Crystal, Case, Method, Remark, Result
"Si(100)-(2×1) fully terminated by H–Si–Si–NH2 dimers, all oriented the same way along the row", "reaction N-H* + GaMe3 → N-GaMe2* + CH4 (first ligand exchange), simulation cell of area 1.18 nm²", transition-state theory on HSE06-D3(BJ)//r²SCAN+rVV10 with a ωB97M-V cluster correction, r2SCAN+rVV10 missed its lab check on barriers, log10(k/s⁻¹) from the adsorbed state at 300 °C 2.4; log10(k/s⁻¹) from the adsorbed state at 400 °C 4.2
Cl-covered Si(001)-2×1, "reaction P(SiH3)3(g) + Cl* → P(SiH3)2* + SiH3Cl(g) (exchange with a surface group; the two bonds swap partners) at a surface Ge atom next to Si, 2.36 nm² cell", transition-state theory on HSE06-D3(BJ)//r²SCAN+rVV10, not checked against measurements, log10(k/s⁻¹) from the adsorbed state at 800 °C 5.6; log10(k/s⁻¹) from the adsorbed state at 1000 °C 6.2
α-cristobalite SiO2(101) with 4.9 single silanols per nm², "reaction O-SiH2(NEt2)* → O-SiH3* + EtN=CHMe (β-hydride elimination; following O-H* + SiH2(NEt2)2 → O-SiH2(NEt2)* + HNEt2; the grafted Si is bonded to one O of the surface), 1.63 nm² cell", transition-state theory on r²SCAN+rVV10, not checked against measurements; a lower path may exist, "log₁₀ of the first-order rate constant for barrier crossing at 100 °C, in s⁻¹ -22.7; log₁₀ of the first-order rate constant for barrier crossing at 200 °C, in s⁻¹ -15.2; log₁₀ of the first-order rate constant for barrier crossing at 300 °C, in s⁻¹ -10.4; log₁₀ of the first-order rate constant for barrier crossing at 400 °C, in s⁻¹ -6.9"